r2SCAN gives ordered Zn0.25Cd0.75Ge0.5Si0.5O3 in P1, no. 1 a formation energy of -1.9 eV/atom.

LDA gives a V_Ti^{0} center in Ti2InN MAX phase (vs. pure elements, 32 atoms/cell) a formation energy of 3.2 eV.

PBE gives the (11-20) surface plane of ordered Ta0.5Nb0.5N in P-6m2, no. 187 (d_slab = 7.4 Å) a density of states within about 0.2 eV of the Fermi level of 0.465 states/eV per atom.

LDA predicts that the (11-20) surface plane of SnSi2CGe2 in P3m1, no. 156 (d_slab = 5.6 Å) has a calculated band gap of 0.0 eV.